| compound | system | functional | remark | result |
|---|---|---|---|---|
| gaseous Zr(CF3)Cl3⁻ | doublet, anion of: trichloro(trifluoromethyl)zirconium | ωB97X-D3(BJ) | - | lowest Hirshfeld atomic spin density among the Cl atoms 0.03; maximum Hirshfeld spin population on a single Cl atom 0.04 |
| gaseous Ta(CH2Ph)Cl4⁻ | doublet, anion of: (benzyl)tetrachlorotantalum | ωB97X-D3(BJ) | - | lowest Hirshfeld atomic spin density among the Cl atoms 0.00; maximum Hirshfeld spin population on a single Cl atom 0.06 |
| gaseous NbFCl4⁻ | doublet, anion of: tetrachlorofluoroniobium | ωB97X-D3(BJ) | - | lowest Hirshfeld atomic spin density among the Cl atoms 0.04; maximum Hirshfeld spin population on a single Cl atom 0.06 |
| gaseous Ge(GeH3)Cl3⁻ | doublet, anion of: trichloro(germyl)germane | ωB97X-D3(BJ) | - | lowest Hirshfeld atomic spin density among the Cl atoms 0.06; maximum Hirshfeld spin population on a single Cl atom 0.19 |
| gaseous Hf(GeH3)Cl3⁻ | doublet, anion of: trichloro(germyl)hafnium | ωB97X-D3(BJ) | - | lowest Hirshfeld atomic spin density among the Cl atoms 0.03; maximum Hirshfeld spin population on a single Cl atom 0.04 |
| gaseous Nb(NtBu)Cl3⁻ | doublet, anion of: (tert-butylimido)trichloroniobium | ωB97X-D3(BJ) | - | lowest Hirshfeld atomic spin density among the Cl atoms 0.03; maximum Hirshfeld spin population on a single Cl atom 0.08 |
| gaseous IrFCl3 | name: trichlorofluoroiridium | ωB97X-D3(BJ) | - | lowest Hirshfeld atomic spin density among the Cl atoms 0.28; maximum Hirshfeld spin population on a single Cl atom 0.30 |
| gaseous Si(SiH3)Cl3⁻ | doublet, anion of: trichloro(silyl)silane | ωB97X-D3(BJ) | - | lowest Hirshfeld atomic spin density among the Cl atoms 0.05; maximum Hirshfeld spin population on a single Cl atom 0.17 |
| gaseous TiEtCl3⁻ | doublet, anion of: trichloro(ethyl)titanium | ωB97X-D3(BJ) | - | lowest Hirshfeld atomic spin density among the Cl atoms 0.02; maximum Hirshfeld spin population on a single Cl atom 0.03 |
| gaseous Ta(CF3)Cl4⁻ | doublet, anion of: tetrachloro(trifluoromethyl)tantalum | ωB97X-D3(BJ) | - | lowest Hirshfeld atomic spin density among the Cl atoms 0.01; maximum Hirshfeld spin population on a single Cl atom 0.06 |
| gaseous CF2ClCF2Cl⁻ | doublet, much stretched, anion of: 1,2-dichlorotetrafluoroethane | ωB97X-D3(BJ) | - | lowest Hirshfeld atomic spin density among the Cl atoms 0.07; maximum Hirshfeld spin population on a single Cl atom 0.28; lowest Hirshfeld atomic spin density among the C atoms 0.06; maximum Hirshfeld spin population on a single C atom 0.48; lowest Hirshfeld atomic spin density among the F atoms 0.00; maximum Hirshfeld spin population on a single F atom 0.05 |
| gaseous MoCl2Br3 | name: tribromodichloromolybdenum | ωB97X-D3(BJ) | - | lowest Hirshfeld atomic spin density among the Cl atoms -0.01; maximum Hirshfeld spin population on a single Cl atom 0.06; lowest Hirshfeld atomic spin density among the Br atoms 0.03; maximum Hirshfeld spin population on a single Br atom 0.05 |
| gaseous MoEtCl4⁻ | triplet, anion of: tetrachloro(ethyl)molybdenum | ωB97X-D3(BJ) | - | lowest Hirshfeld atomic spin density among the Cl atoms 0.05; maximum Hirshfeld spin population on a single Cl atom 0.10 |
| gaseous GeFCl3⁺ | doublet, cation of: trichlorofluorogermane | ωB97X-D3(BJ) | - | lowest Hirshfeld atomic spin density among the Cl atoms 0.00; maximum Hirshfeld spin population on a single Cl atom 0.50 |
| gaseous B(vinyl)Cl2⁻ | doublet, anion of: dichloro(vinyl)borane | ωB97X-D3(BJ) | - | lowest Hirshfeld atomic spin density among the Cl atoms 0.06; maximum Hirshfeld spin population on a single Cl atom 0.07 |
| gaseous FeOCl2⁺ | sextet, rearranged, cation of: dichlorooxoiron | ωB97X-D3(BJ) | - | lowest Hirshfeld atomic spin density among the Cl atoms 0.21; maximum Hirshfeld spin population on a single Cl atom 0.38 |
| gaseous Nb(vinyl)Cl4⁻ | doublet, anion of: tetrachloro(vinyl)niobium | ωB97X-D3(BJ) | - | lowest Hirshfeld atomic spin density among the Cl atoms 0.00; maximum Hirshfeld spin population on a single Cl atom 0.06 |
| gaseous Si(GeH3)Cl3⁻ | doublet, anion of: trichloro(germyl)silane | ωB97X-D3(BJ) | - | lowest Hirshfeld atomic spin density among the Cl atoms 0.05; maximum Hirshfeld spin population on a single Cl atom 0.17 |
| gaseous TaOCl3⁺ | doublet, cation of: trichlorooxotantalum | ωB97X-D3(BJ) | - | lowest Hirshfeld atomic spin density among the Cl atoms 0.01; maximum Hirshfeld spin population on a single Cl atom 0.07 |
| gaseous Ge(CH2tBu)Cl3⁻ | doublet, anion of: trichloro(neopentyl)germane | ωB97X-D3(BJ) | - | lowest Hirshfeld atomic spin density among the Cl atoms 0.05; maximum Hirshfeld spin population on a single Cl atom 0.19 |
| gaseous SiMeCl3⁻ | doublet, anion of: trichloro(methyl)silane | ωB97X-D3(BJ) | - | lowest Hirshfeld atomic spin density among the Cl atoms 0.05; maximum Hirshfeld spin population on a single Cl atom 0.17 |
| gaseous Al2Cl6⁺ | doublet, cation of: aluminium trichloride dimer | ωB97X-D3(BJ) | - | lowest Hirshfeld atomic spin density among the Cl atoms 0.00; maximum Hirshfeld spin population on a single Cl atom 0.49 |
| gaseous ZrHCl3⁺ | doublet, rearranged, cation of: trichlorohydridozirconium | ωB97X-D3(BJ) | - | lowest Hirshfeld atomic spin density among the Cl atoms 0.01; maximum Hirshfeld spin population on a single Cl atom 0.03 |
| gaseous RuMeCl3⁻ | doublet, anion of: trichloro(methyl)ruthenium | ωB97X-D3(BJ) | a ground state's spin is unsure | lowest Hirshfeld atomic spin density among the Cl atoms 0.03; maximum Hirshfeld spin population on a single Cl atom 0.07 |
| gaseous SnCpCl3⁻ | doublet, anion of: trichloro(cyclopentadienyl)tin | ωB97X-D3(BJ) | - | lowest Hirshfeld atomic spin density among the Cl atoms 0.04; maximum Hirshfeld spin population on a single Cl atom 0.20 |